Calculated properties

Compound, Space group, Case, Functional, Volume per atom [Å3/atom]
Cu2HgSnTe4, I-42m, +2.25% biaxial strain in the (001) plane, DFT-LDA, 29